* Fe₂Ni₂Re₃ in Imm2, orthorhombic, at 15 GPa: GGA-PBEsol lattice parameter along the a axis 2.543 Å, b 3.650 Å, length of lattice vector c 17.71 Å, calculated density 15.91 g/cm3, average nearest-neighbor distance ⟨d_NN⟩ 2.434 Å, ⟨d_NN⟩ (Re site, 12-fold coordination) 2.577 Å
* Au₄BiIn₂Sb in Amm2, orthorhombic, +1.6% strain applied along the [010] axis: r²SCAN lattice parameter along the a axis 16.54 Å, b 4.028 Å, length of lattice vector c 10.79 Å, calculated density 12.45 g/cm3, average nearest-neighbor distance ⟨d_NN⟩ 2.831 Å, shortest In–neighbor distance in the first coordination shell 2.845 Å